First-principles data

With r²SCAN+rVV10, we obtain for neutral antisite gallium on the selenium sublattice (site 5 of 6) in a sheet of In5GaSe6 (supercell size: 36 atoms, reference: pure elements) (remark: doubtful: it includes the strain energy of another functional's geometry) a formation energy E_f of 3.33 eV.
Calculations on the neutral fluorine interstitial in orthorhombic GeSiO4 [Cmmm, no. 65] (supercell size: 24 atoms, reference: pure elements) with r²SCAN+rVV10 yield a formation energy E_f of 3.79 eV.
Calculations on a neutral germanium monovacancy in monoclinic GeTi3O8 [C2/m, no. 12] (supercell size: 48 atoms, reference: pure elements) with r2SCAN yield a formation energy E_f of 11.37 eV.
With PBE+D3(BJ), we obtain for a neutral oxygen monovacancy (next to 4 Mg and 2 Zn) in cubic Mg3ZnO4 [Pm-3m, no. 221] (supercell size: 32 atoms, reference: pure elements) (remark: doubtful: it includes the strain energy of another functional's geometry) a formation energy E_f of 5.67 eV.
With PBEsol, we obtain for a neutral Ag interstitial in NaLiAg2Cl4 [Pmm2] (32-atom cell, from the pure elements) a formation energy E_f of 2.17 eV.
With WC, we obtain for a neutral molybdenum monovacancy in hexagonal MoAl5 [P6_322, no. 182] (in the aluminum-rich limit, using a cell of 48 atoms) (remark: doubtful: it includes the strain energy of another functional's geometry) a formation energy E_f of 1.59 eV.
With vdW-DF-cx, we obtain for a neutral strontium monovacancy in cubic SrPd3O4 [Pm-3n, no. 223] (supercell size: 32 atoms, reference: pure elements) (remark: doubtful: it includes the strain energy of another functional's geometry) a formation energy E_f of 7.94 eV.
Calculations on a neutral vacancy in fcc platinum (supercell size: 27 atoms, reference: pure elements) with GFN1-xTB (tight binding) yield a formation energy E_f of -0.34 eV. Measurements on Pt (fcc, Fm-3m) find a vacancy formation energy of 1.49 eV (monovacancy, from analysis of self-diffusion data).
Calculations on a neutral copper monovacancy (site 2 of 2) in orthorhombic Cu3NbSe2S2 [Cmm2, no. 35] (supercell size: 32 atoms, reference: pure elements) with SCAN (remark: doubtful: it includes the strain energy of another functional's geometry) yield a formation energy E_f of 1.15 eV.
With SevenNet-l3i5 (machine-learned potential), we obtain for a neutral oxygen monovacancy (site 2 of 8) in monoclinic HfTi3O8 [Pm, no. 6] (supercell size: 24 atoms, reference: pure elements) a formation energy E_f of 6.10 eV.
Calculations on a neutral carbon monovacancy (site 4 of 5) in monoclinic W4MoC5 [Cm, no. 8] (supercell size: 30 atoms, reference: pure elements) with PBEsol yield a formation energy E_f of 2.75 eV.
Calculations on the neutral carbon interstitial in hexagonal ZrTaN2 [P-6m2, no. 187] (supercell size: 36 atoms, reference: pure elements) with revPBE (remark: doubtful: it includes the strain energy of another functional's geometry) yield a formation energy E_f of 5.60 eV.
With PBE+D4, we obtain for a neutral cadmium monovacancy (site 5 of 5) in rhombohedral Cd5S3Se2 [R3m, no. 160] (supercell size: 30 atoms, reference: pure elements) (remark: doubtful: it includes the strain energy of another functional's geometry) a formation energy E_f of 3.97 eV.
Calculations on a neutral potassium monovacancy in orthorhombic KHg2 [Imma, no. 74] (in the potassium-rich limit, using a cell of 24 atoms) with MACE-MPA-0 (machine-learned potential) yield a formation energy E_f of 1.02 eV.
With LDA, we obtain for a neutral selenium monovacancy in 2H-MoSSe [P6_3mc, no. 186] (supercell size: 24 atoms, reference: pure elements) a formation energy E_f of 2.87 eV.
Calculations on the neutral copper interstitial in antifluorite sodium monoxide (in the oxygen-rich limit, using a cell of 48 atoms) with rev-vdW-DF2 (remark: doubtful: it includes the strain energy of another functional's geometry) yield a formation energy E_f of 3.49 eV.
Calculations on a neutral O vacancy in CaSO4 [F-43m] (24-atom cell, from the pure elements) with PW91 (remark: doubtful: it includes the strain energy of another functional's geometry) yield a formation energy E_f of 3.13 eV.
With PET-OMAD-S (machine-learned potential), we obtain for a neutral carbon monovacancy in rhombohedral BeTiCTe [R3m, no. 160] (supercell size: 28 atoms, reference: pure elements) a formation energy E_f of -2.33 eV.
With r2SCAN, we obtain for a neutral Ta-on-Ti antisite in Ti2TaNbAl12 [Pmmm] (32-atom cell, from the pure elements) a formation energy E_f of 0.22 eV.
Calculations on a neutral Te vacancy (4-fold site) in AgCrTe2 [R3m] (28-atom cell, from the pure elements) with PBE yield a formation energy E_f of 2.33 eV.
With PET-MAD-S 1.6 (machine-learned potential), we obtain for the neutral fluorine interstitial in CuPt-ordered GaAlAs2 (supercell size: 28 atoms, reference: pure elements) a formation energy E_f of -2.74 eV.
With PBE, we obtain for neutral antisite zinc on the selenium sublattice in tetragonal Zn2SSe [P-4m2, no. 115] (supercell size: 32 atoms, reference: pure elements) a formation energy E_f of 3.59 eV.
With PBEsol, we obtain for a neutral silicon monovacancy in fluorite-type cobalt disilicide [Fm-3m, no. 225] (in the silicon-rich limit, using a cell of 24 atoms) a formation energy E_f of 2.86 eV.
With MACE-MPA-0+D3(BJ) (machine-learned potential), we obtain for a neutral Ga interstitial in InGa2Al3N6 [Pm] (24-atom cell, from the pure elements) a formation energy E_f of 6.78 eV.
With PET-OMat-S (machine-learned potential), we obtain for neutral antisite scandium on the tantalum sublattice (site 2 of 2) in monoclinic YScTa2O8 [P2, no. 3] (supercell size: 24 atoms, reference: pure elements) a formation energy E_f of 3.97 eV.
Calculations on a neutral F interstitial in β-InCl [Cmcm] (24-atom cell, Cl-rich) with PBE yield a formation energy E_f of -2.12 eV.
Calculations on a neutral Mg vacancy in MgRuSn4 [I4/mcm] (24-atom cell, from the pure elements) with r2SCAN yield a formation energy E_f of 0.73 eV.
Calculations on a neutral aluminum monovacancy in CsCl-type ruthenium monoaluminide (in the ruthenium-rich limit, using a cell of 32 atoms) with PBEsol yield a formation energy E_f of 3.33 eV.
Calculations on neutral antisite silicon on the tellurium sublattice in tetragonal Hf2GeSiTe2 [P-4m2, no. 115] (supercell size: 24 atoms, reference: pure elements) with PBEsol yield a formation energy E_f of 1.70 eV.
With r2SCAN, we obtain for neutral antisite phosphorus on the indium sublattice (site 2 of 3) in rhombohedral In7PAs6 [R3, no. 146] (supercell size: 28 atoms, reference: pure elements) a formation energy E_f of 2.65 eV.
Calculations on a neutral nitrogen monovacancy (next to 2 Al, 2 In and 2 Sc) in monoclinic Sc2InAl2N5 [Cm, no. 8] (supercell size: 30 atoms, reference: pure elements) with PBE yield a formation energy E_f of 2.65 eV.
Calculations on a neutral aluminum monovacancy (site 5 of 6) in orthorhombic Ti2CoAl3 [Pmm2, no. 25] (supercell size: 48 atoms, reference: pure elements) with PBEsol yield a formation energy E_f of 2.36 eV.